crystal, symmetry, theory, result
tetragonal Pb₂Cs₃I₇, "I4/mmm, #139", r²SCAN+rVV10, Pb-site Vzz -5.41 ×10²¹ V/m²; Pb quadrupolar asymmetry parameter ηQ 0.00
SrMgHgF6, P-31c, r2SCAN, me* in the ab plane 0.71 m_e; effective mass of electrons along the crystallographic c axis 0.86 m_e